Relaxed structures from a DFT study of CH3OH adsorbed on Rh(111) precovered with 3.0 PF3 per nm²

They can include metastable forms and reference structures, such as a clean host or a free molecule. Learned potentials proposed many of the starting structures, and made any amorphous part.

A slab (CF9H4OP3Rh64), relaxed in rev-vdW-DF2 with the first 32 atoms held:
82
Lattice="10.7803 0 0 -5.3901 9.336 0 0 0 25" pbc="T T F"
Rh 0 1.556 6
Rh 2.695 1.556 6
Rh 5.39 1.556 6
Rh 8.085 1.556 6
Rh -1.347 3.89 6
Rh 1.347 3.89 6
Rh 4.043 3.89 6
Rh 6.738 3.89 6
Rh -2.695 6.224 6
Rh 0 6.224 6
Rh 2.695 6.224 6
Rh 5.39 6.224 6
Rh -4.043 8.558 6
Rh -1.348 8.558 6
Rh 1.348 8.558 6
Rh 4.043 8.558 6
Rh 1.347 0.778 8.2
Rh 4.043 0.778 8.2
Rh 6.738 0.778 8.2
Rh 9.433 0.778 8.2
Rh 0 3.112 8.2
Rh 2.695 3.112 8.2
Rh 5.39 3.112 8.2
Rh 8.085 3.112 8.2
Rh -1.347 5.446 8.2
Rh 1.347 5.446 8.2
Rh 4.043 5.446 8.2
Rh 6.738 5.446 8.2
Rh -2.695 7.78 8.2
Rh 0 7.78 8.2
Rh 2.695 7.78 8.2
Rh 5.39 7.78 8.2
Rh 2.692 0.008 10.376
Rh 5.386 0.007 10.356
Rh -1.347 2.343 10.358
Rh 1.348 2.337 10.373
Rh 4.029 2.33 10.378
Rh 6.726 2.347 10.374
Rh -0.006 4.676 10.379
Rh 2.695 4.667 10.352
Rh 5.386 4.661 10.374
Rh 8.073 4.666 10.379
Rh -4.037 7.006 10.362
Rh -1.349 6.998 10.384
Rh 1.334 6.998 10.372
Rh 4.036 7.005 10.375
Rh 2.69 9.334 10.378
Rh 5.379 9.333 10.38
Rh 5.389 1.547 12.521
Rh -0.022 1.569 12.516
Rh 8.081 1.56 12.514
Rh -1.347 3.883 12.522
Rh 1.346 3.894 12.523
Rh 4.022 3.908 12.526
Rh -2.716 6.241 12.528
Rh 2.7 6.22 12.513
Rh 5.379 6.239 12.516
Rh -4.05 8.552 12.522
Rh -1.353 8.564 12.524
Rh 1.331 8.576 12.515
Rh 4.033 8.571 12.603
Rh 2.686 1.56 12.711
Rh 6.729 3.897 12.71
Rh 0 6.229 12.71
P 2.652 1.571 14.843
P 6.703 3.885 14.839
P 0.085 6.208 14.837
O 4.029 8.446 14.831
H 3.54 7.617 15.004
H 7.782 0.33 15.37
H 9.421 1.071 15.434
C 8.837 0.167 15.639
F 1.314 1.238 15.623
F 6.129 2.628 15.618
F 3.01 2.896 15.629
F 8.062 3.994 15.646
F 0.262 4.845 15.619
F 5.907 4.992 15.641
F 1.246 7 15.596
F 3.597 0.596 15.65
F -1.113 6.779 15.692
H 3.537 9.23 16.699

A slab (CF9H4OP3Rh64), relaxed in rev-vdW-DF2 with the first 32 atoms held:
82
Lattice="10.7803 0 0 -5.3901 9.336 0 0 0 25" pbc="T T F"
Rh 0 1.556 6
Rh 2.695 1.556 6
Rh 5.39 1.556 6
Rh 8.085 1.556 6
Rh -1.347 3.89 6
Rh 1.347 3.89 6
Rh 4.043 3.89 6
Rh 6.738 3.89 6
Rh -2.695 6.224 6
Rh 0 6.224 6
Rh 2.695 6.224 6
Rh 5.39 6.224 6
Rh -4.043 8.558 6
Rh -1.348 8.558 6
Rh 1.348 8.558 6
Rh 4.043 8.558 6
Rh 1.347 0.778 8.2
Rh 4.043 0.778 8.2
Rh 6.738 0.778 8.2
Rh 9.433 0.778 8.2
Rh 0 3.112 8.2
Rh 2.695 3.112 8.2
Rh 5.39 3.112 8.2
Rh 8.085 3.112 8.2
Rh -1.347 5.446 8.2
Rh 1.347 5.446 8.2
Rh 4.043 5.446 8.2
Rh 6.738 5.446 8.2
Rh -2.695 7.78 8.2
Rh 0 7.78 8.2
Rh 2.695 7.78 8.2
Rh 5.39 7.78 8.2
Rh 2.688 0.007 10.359
Rh 5.378 0.01 10.369
Rh 8.082 0.002 10.373
Rh 1.351 2.347 10.377
Rh 4.045 2.332 10.379
Rh 6.726 2.336 10.373
Rh 9.422 2.343 10.361
Rh -2.696 4.677 10.379
Rh 0.001 4.667 10.378
Rh 2.688 4.66 10.37
Rh 5.383 4.669 10.361
Rh -4.04 7.001 10.376
Rh -1.355 6.998 10.378
Rh 1.335 7.007 10.358
Rh 4.04 7.006 10.377
Rh 5.381 9.334 10.382
Rh 2.676 1.547 12.529
Rh -0.014 1.557 12.512
Rh 8.089 1.572 12.521
Rh -1.362 3.878 12.529
Rh 4.045 3.909 12.525
Rh 6.726 3.897 12.518
Rh -0.001 6.245 12.525
Rh 2.685 6.234 12.509
Rh 5.368 6.221 12.521
Rh 1.331 8.546 12.511
Rh -4.051 8.579 12.524
Rh -1.361 8.569 12.518
Rh 4.03 8.561 12.602
Rh 5.386 1.558 12.716
Rh 1.34 3.898 12.715
Rh -2.707 6.231 12.708
P 5.463 1.51 14.842
P 1.427 4 14.841
P -2.732 6.247 14.84
O 3.868 8.439 14.82
H 2.903 8.494 14.979
H 0.213 0.004 15.443
H 9.569 1.097 15.438
F 6.46 0.507 15.59
F 2.825 4.022 15.582
F -2.379 4.931 15.643
F 0.784 5.227 15.609
F 6.715 6.601 15.615
F -1.779 7.229 15.632
C 9.922 0.08 15.664
F 4.176 1.139 15.68
F 5.872 2.802 15.655
F 0.765 2.858 15.718
H 4.344 9.162 16.717

A slab (CF9H4OP3Rh64), relaxed in rev-vdW-DF2 with the first 32 atoms held:
82
Lattice="10.7803 0 0 -5.3901 9.336 0 0 0 25" pbc="T T F"
Rh 0 1.556 6
Rh 2.695 1.556 6
Rh 5.39 1.556 6
Rh 8.085 1.556 6
Rh -1.347 3.89 6
Rh 1.347 3.89 6
Rh 4.043 3.89 6
Rh 6.738 3.89 6
Rh -2.695 6.224 6
Rh 0 6.224 6
Rh 2.695 6.224 6
Rh 5.39 6.224 6
Rh -4.043 8.558 6
Rh -1.348 8.558 6
Rh 1.348 8.558 6
Rh 4.043 8.558 6
Rh 1.347 0.778 8.2
Rh 4.043 0.778 8.2
Rh 6.738 0.778 8.2
Rh 9.433 0.778 8.2
Rh 0 3.112 8.2
Rh 2.695 3.112 8.2
Rh 5.39 3.112 8.2
Rh 8.085 3.112 8.2
Rh -1.347 5.446 8.2
Rh 1.347 5.446 8.2
Rh 4.043 5.446 8.2
Rh 6.738 5.446 8.2
Rh -2.695 7.78 8.2
Rh 0 7.78 8.2
Rh 2.695 7.78 8.2
Rh 5.39 7.78 8.2
Rh 2.688 0.002 10.358
Rh 5.386 0.005 10.375
Rh 1.353 2.341 10.359
Rh 4.045 2.334 10.376
Rh 6.727 2.334 10.375
Rh 9.421 2.344 10.361
Rh -2.701 4.679 10.379
Rh -0.001 4.674 10.365
Rh 2.689 4.664 10.366
Rh 5.383 4.672 10.36
Rh -1.354 7.001 10.378
Rh 1.333 7.006 10.363
Rh 4.032 7 10.393
Rh 6.732 7.002 10.378
Rh 2.698 9.329 10.384
Rh 5.381 9.327 10.378
Rh 0.002 1.583 12.512
Rh 2.667 1.562 12.522
Rh 8.089 1.573 12.521
Rh -1.352 3.877 12.526
Rh 4.056 3.888 12.528
Rh 6.729 3.895 12.52
Rh -0.022 6.244 12.533
Rh 5.378 6.218 12.521
Rh -4.048 8.583 12.521
Rh -1.365 8.571 12.519
Rh 1.334 8.558 12.52
Rh 1.335 3.891 12.63
Rh 2.682 6.213 12.609
Rh 4.034 8.577 12.607
Rh 5.381 1.555 12.71
Rh -2.706 6.23 12.706
P 1.96 5.265 14.522
P 5.352 1.509 14.841
P -2.722 6.257 14.842
O 4.14 8.469 14.783
H 3.418 7.881 15.101
H -0.215 0.814 15.347
F 2.945 4.309 15.341
F 0.628 4.949 15.36
H 8.78 0.983 15.469
F 2.267 6.558 15.527
C 9.633 0.304 15.625
F 6.159 0.38 15.61
F 3.988 1.337 15.616
F -2.445 4.925 15.64
F 6.746 6.687 15.611
F -1.715 7.189 15.624
F 5.907 2.739 15.662
H 4.29 9.318 16.675

A slab (CF9H4OP3Rh64), relaxed in rev-vdW-DF2 with the first 32 atoms held:
82
Lattice="10.7803 0 0 -5.3901 9.336 0 0 0 25" pbc="T T F"
Rh 0 1.556 6
Rh 2.695 1.556 6
Rh 5.39 1.556 6
Rh 8.085 1.556 6
Rh -1.347 3.89 6
Rh 1.347 3.89 6
Rh 4.043 3.89 6
Rh 6.738 3.89 6
Rh -2.695 6.224 6
Rh 0 6.224 6
Rh 2.695 6.224 6
Rh 5.39 6.224 6
Rh -4.043 8.558 6
Rh -1.348 8.558 6
Rh 1.348 8.558 6
Rh 4.043 8.558 6
Rh 1.347 0.778 8.2
Rh 4.043 0.778 8.2
Rh 6.738 0.778 8.2
Rh 9.433 0.778 8.2
Rh 0 3.112 8.2
Rh 2.695 3.112 8.2
Rh 5.39 3.112 8.2
Rh 8.085 3.112 8.2
Rh -1.347 5.446 8.2
Rh 1.347 5.446 8.2
Rh 4.043 5.446 8.2
Rh 6.738 5.446 8.2
Rh -2.695 7.78 8.2
Rh 0 7.78 8.2
Rh 2.695 7.78 8.2
Rh 5.39 7.78 8.2
Rh 2.689 0.001 10.38
Rh 5.39 0.005 10.378
Rh 8.075 0.003 10.377
Rh 10.773 0.005 10.381
Rh 1.343 2.34 10.356
Rh 4.042 2.342 10.375
Rh 6.734 2.337 10.358
Rh 9.423 2.344 10.377
Rh -0.006 4.67 10.38
Rh 2.689 4.672 10.382
Rh 5.383 4.662 10.375
Rh 8.08 4.665 10.375
Rh -1.349 7.003 10.357
Rh 1.342 7.006 10.38
Rh 4.035 7.004 10.357
Rh 6.733 7 10.376
Rh -0.005 1.559 12.518
Rh 2.68 1.559 12.517
Rh 5.383 1.56 12.527
Rh 8.073 1.565 12.523
Rh 1.337 3.891 12.527
Rh 6.726 3.895 12.527
Rh -2.705 6.237 12.524
Rh -0.015 6.235 12.524
Rh 2.691 6.23 12.527
Rh 5.381 6.237 12.514
Rh -1.364 8.561 12.519
Rh 4.041 8.562 12.524
Rh -4.05 8.569 12.599
Rh -1.357 3.896 12.709
Rh 4.035 3.894 12.707
Rh 1.342 8.563 12.709
P -1.38 3.931 14.837
P 4.026 3.891 14.837
O -4.165 8.448 14.825
P 1.357 8.559 14.839
H -3.765 7.576 15.014
H 1.346 1.066 15.435
H 2.925 0.202 15.451
F 7.42 0.417 15.628
F 4.672 2.679 15.627
F 2.653 3.919 15.626
F 8.023 3.962 15.619
F -0.689 5.122 15.62
F 4.74 5.053 15.639
F 2.059 7.379 15.624
F -0.01 8.54 15.643
C 1.849 0.12 15.665
F -0.718 2.749 15.658
H -3.709 9.192 16.719

A slab (CF9H4OP3Rh64), relaxed in rev-vdW-DF2 with the first 32 atoms held:
82
Lattice="10.7803 0 0 -5.3901 9.336 0 0 0 25" pbc="T T F"
Rh 0 1.556 6
Rh 2.695 1.556 6
Rh 5.39 1.556 6
Rh 8.085 1.556 6
Rh -1.347 3.89 6
Rh 1.347 3.89 6
Rh 4.043 3.89 6
Rh 6.738 3.89 6
Rh -2.695 6.224 6
Rh 0 6.224 6
Rh 2.695 6.224 6
Rh 5.39 6.224 6
Rh -4.043 8.558 6
Rh -1.348 8.558 6
Rh 1.348 8.558 6
Rh 4.043 8.558 6
Rh 1.347 0.778 8.2
Rh 4.043 0.778 8.2
Rh 6.738 0.778 8.2
Rh 9.433 0.778 8.2
Rh 0 3.112 8.2
Rh 2.695 3.112 8.2
Rh 5.39 3.112 8.2
Rh 8.085 3.112 8.2
Rh -1.347 5.446 8.2
Rh 1.347 5.446 8.2
Rh 4.043 5.446 8.2
Rh 6.738 5.446 8.2
Rh -2.695 7.78 8.2
Rh 0 7.78 8.2
Rh 2.695 7.78 8.2
Rh 5.39 7.78 8.2
Rh 2.69 0.001 10.38
Rh 5.39 0.006 10.377
Rh 8.075 0.003 10.377
Rh 10.773 0.004 10.382
Rh 1.343 2.34 10.356
Rh 4.042 2.342 10.375
Rh 6.734 2.337 10.358
Rh 9.423 2.344 10.377
Rh -0.005 4.67 10.38
Rh 2.689 4.672 10.382
Rh 5.382 4.662 10.375
Rh 8.08 4.665 10.375
Rh -1.349 7.003 10.357
Rh 1.342 7.006 10.38
Rh 4.035 7.004 10.357
Rh 6.733 7 10.376
Rh -0.005 1.559 12.518
Rh 2.68 1.559 12.517
Rh 5.383 1.56 12.527
Rh 8.073 1.565 12.523
Rh 1.337 3.891 12.527
Rh 6.726 3.895 12.527
Rh -2.705 6.237 12.524
Rh -0.015 6.235 12.524
Rh 2.691 6.23 12.527
Rh 5.381 6.237 12.515
Rh -1.364 8.561 12.519
Rh 4.041 8.562 12.524
Rh -4.05 8.569 12.599
Rh -1.357 3.896 12.708
Rh 4.035 3.894 12.707
Rh 1.341 8.563 12.709
P -1.38 3.933 14.837
P 4.026 3.888 14.837
O -4.151 8.441 14.825
P 1.352 8.557 14.839
H -3.713 7.585 15.008
H 2.898 0.265 15.435
H 1.282 1.058 15.447
F 7.417 0.413 15.63
F 4.684 2.681 15.625
F 2.652 3.9 15.626
F 8.025 4.012 15.619
F -0.648 5.1 15.619
F 4.727 5.056 15.641
F 2.048 7.375 15.625
F -0.017 8.543 15.64
C 1.83 0.134 15.664
F -0.759 2.73 15.658
H -3.7 9.192 16.719
